compound & case & theory & remark & result \\
\hline
a free-standing (110) film of 8 cation layers cut from polar orthorhombic (Pca21) HfO2 & polar axis c, with 2 H2O taken up on each face per 36 Å² cell & PBEsol on r2SCAN+rVV10 geometries & not checked against measurements; sensitive to the arrangement of H & size of the vacuum-level shift from one face to the other 0.01 eV \\
slab model of the monoclinic Hf0.5Zr0.5O2 (001) surface (P21/c, free-standing, 8 cation layers) & Hf and Zr on alternating planes, each surface covered with 2 H2O per 27 Å² cell & r2SCAN+rVV10 & not checked against measurements; sensitive to the arrangement of H & size of the vacuum-level shift from one face to the other 0.30 eV; ΔIP vs. bare film (bulk VBM reference, mean of both surfaces) -1.33 eV \\
t-ZrO2 (100) slab in vacuum (P42/nmc, 8 cation layers) & 1 adsorbed NH3 per face per 37 Å² surface unit cell, indices based on a 3.6 × 3.6 × 5.2 Å unit cell & r2SCAN on r2SCAN+rVV10 geometries & not checked against measurements; it may have no barrier to the lower form; sensitive to the arrangement of H; only metastable & size of the vacuum-level shift from one face to the other 0.95 eV \\